{"formula": "CdSiN2", "sg": "I-42d", "case": "-2.25% biaxial strain in the (001) plane", "xc": "DFT-r2SCAN", "strain perpendicular to the (001) plane [%]": 3.043}
{"formula": "AgAlSe2", "sg": "P-4m2", "case": "+1.5% biaxial strain in the (001) plane", "xc": "DFT-r2SCAN", "strain perpendicular to the (001) plane [%]": -1.810}
{"formula": "LiHg2BSe4", "sg": "I-4", "case": "+3% biaxial strain in the (001) plane", "xc": "DFT-r2SCAN", "strain perpendicular to the (001) plane [%]": -3.795}
{"formula": "tetragonal TaP (tantalum monophosphide)", "sg": "I41md", "case": "+1.6% isotropic strain within the (001) plane", "xc": "DFT-r2SCAN", "strain perpendicular to the (001) plane [%]": -1.366}
{"formula": "tetragonal PoGa2S4", "sg": "I4/m", "case": "+3.6% isotropic strain within the (001) plane", "xc": "DFT-r2SCAN", "strain perpendicular to the (001) plane [%]": -0.580}
{"formula": "tetragonal InV2", "sg": "I4/mmm", "case": "-2% isotropic strain within the (001) plane", "xc": "DFT-r2SCAN", "strain perpendicular to the (001) plane [%]": 1.817}
{"formula": "zircon-type hafnium(IV) silicate", "case": "-1.5% isotropic strain within the (001) plane", "xc": "DFT-r2SCAN", "strain perpendicular to the (001) plane [%]": 0.999}
{"formula": "tetragonal ordered InP0.8Sb0.2", "sg": "I-4m2", "case": "-3% isotropic strain within the (001) plane", "xc": "DFT-r2SCAN", "strain perpendicular to the (001) plane [%]": 3.205}
{"formula": "zircon lutetium vanadate", "case": "+1.6% isotropic strain within the (001) plane", "xc": "DFT-HSE06", "strain perpendicular to the (001) plane [%]": -0.839}
{"formula": "tetragonal SnIn2S", "sg": "I-42d", "case": "-0.75% isotropic strain within the (001) plane", "xc": "DFT-r2SCAN", "strain perpendicular to the (001) plane [%]": 0.808}
{"formula": "MgIn2SnAs4", "sg": "I-42m", "case": "+0.5% biaxial strain in the (001) plane", "xc": "DFT-HSE06", "strain perpendicular to the (001) plane [%]": -0.555}
{"formula": "Ti8NbVCo2", "sg": "I4/mmm", "case": "+3% biaxial strain in the (001) plane", "xc": "DFT-PBEsol", "strain perpendicular to the (001) plane [%]": -3.384}
{"formula": "tetragonal Ru4Ca2Sr2SiGe3", "sg": "I4mm", "case": "+2.4% isotropic strain within the (001) plane", "xc": "DFT-r2SCAN", "strain perpendicular to the (001) plane [%]": -2.743}
{"formula": "tetragonal Pd2Nb3", "sg": "I4/mmm", "case": "-1.5% isotropic strain within the (001) plane", "xc": "DFT-r2SCAN", "strain perpendicular to the (001) plane [%]": 1.114}
{"formula": "tetragonal Bi3GaHf2", "sg": "P-4m2", "case": "-3% isotropic strain within the (001) plane", "xc": "DFT-r2SCAN", "strain perpendicular to the (001) plane [%]": 1.885}
{"formula": "BaIrGe", "sg": "P4/nmm", "case": "+3% biaxial strain in the (001) plane", "xc": "DFT-PBEsol", "strain perpendicular to the (001) plane [%]": -12.06}
{"formula": "Ti4Fe", "sg": "I4/m", "case": "+1.6% biaxial strain in the (001) plane", "xc": "DFT-r2SCAN", "strain perpendicular to the (001) plane [%]": -1.005}
{"formula": "tetragonal Al2GaN3", "sg": "I-4m2", "case": "-3% isotropic strain within the (001) plane", "xc": "DFT-PBEsol", "strain perpendicular to the (001) plane [%]": 3.167}
{"formula": "tetragonal CrTi4", "sg": "I4/m", "case": "-1.5% isotropic strain within the (001) plane", "xc": "DFT-PBEsol", "strain perpendicular to the (001) plane [%]": 1.151}
{"formula": "tetragonal HgAg2GeTe4", "sg": "I-4", "case": "-0.75% isotropic strain within the (001) plane", "xc": "DFT-r2SCAN", "strain perpendicular to the (001) plane [%]": 1.056}
{"formula": "tetragonal ordered Mg0.2Zn0.8Se", "sg": "I-4m2", "case": "-1.5% isotropic strain within the (001) plane", "xc": "DFT-r2SCAN", "strain perpendicular to the (001) plane [%]": 1.754}
{"formula": "tetragonal CrCu2S4", "sg": "P-42m", "case": "+1% isotropic strain within the (001) plane", "xc": "r2SCAN+rVV10", "strain perpendicular to the (001) plane [%]": -0.527}
{"formula": "tetragonal CuZr2As4", "sg": "P-4m2", "case": "-1.5% isotropic strain within the (001) plane", "xc": "DFT-r2SCAN", "strain perpendicular to the (001) plane [%]": 1.956}
{"formula": "Pb2SeTe", "sg": "P4/nmm", "case": "+0.8% biaxial strain in the (001) plane", "xc": "DFT-HSE06", "strain perpendicular to the (001) plane [%]": -0.100}
{"formula": "tetragonal ZrTe (zirconium monotelluride)", "sg": "P4/nmm", "case": "+1.2% isotropic strain within the (001) plane", "xc": "r2SCAN+D3(BJ)", "strain perpendicular to the (001) plane [%]": -1.039}
{"formula": "tetragonal ordered Ta0.5Nb1.5Se", "sg": "P4mm", "case": "+1.5% isotropic strain within the (001) plane", "xc": "r2SCAN+D3(BJ)", "strain perpendicular to the (001) plane [%]": -1.021}
{"formula": "tetragonal SnCu2Au2Sb", "sg": "I4mm", "case": "-2% isotropic strain within the (001) plane", "xc": "DFT-r2SCAN", "strain perpendicular to the (001) plane [%]": 2.783}
{"formula": "tetragonal AlAgSiS4", "sg": "I-4", "case": "+0.5% isotropic strain within the (001) plane", "xc": "DFT-r2SCAN", "strain perpendicular to the (001) plane [%]": -0.649}
{"formula": "chalcopyrite silver gallium disulfide", "case": "-1.5% isotropic strain within the (001) plane", "xc": "DFT-r2SCAN", "strain perpendicular to the (001) plane [%]": 2.211}
{"formula": "tetragonal AlBAs2", "sg": "P-4m2", "case": "-0.5% isotropic strain within the (001) plane", "xc": "DFT-r2SCAN", "strain perpendicular to the (001) plane [%]": 0.309}
{"formula": "La3RuZn2", "sg": "P4/mmm", "case": "-0.8% biaxial strain in the (001) plane", "xc": "DFT-r2SCAN", "strain perpendicular to the (001) plane [%]": 1.019}
{"formula": "tetragonal Cd2MgS2Se", "sg": "I-4m2", "case": "+0.8% isotropic strain within the (001) plane", "xc": "DFT-r2SCAN", "strain perpendicular to the (001) plane [%]": -1.234}